First-principles data

We ran DFT-PBEsol on TiVGe2 (Pmmm) (at 1.5 GPa) and found that its maximum distance from Ge to its first-shell neighbors is 2.918 Å and its volume change is -1.039 %.